First-principles data

Rb3ReO4 in I-42m, in the Cs3ReO4 lattice
functional: LDA
static dielectric constant: 12.8